Compound  Space group  Method  Result
ordered Sc0.5Ga0.5N  P3m1, #156  HSE06 hybrid DFT  calculated least direct gap 3.71 eV; calculated band gap with spin-orbit coupling 3.70 eV
D022 Ni3W  -  r2SCAN meta-GGA  net moment 0.0 μB per atom
Se4Sn3Sr  Pm, #6  G0W0 with the Wannier-Mott model (from r2SCAN)  energy of the lowest direct exciton by G0W0 and the Bethe-Salpeter equation 1.15 eV
O4WZn2  C2/c, #15  r2SCAN+U+rVV10  energy of formation -1.7 eV per atom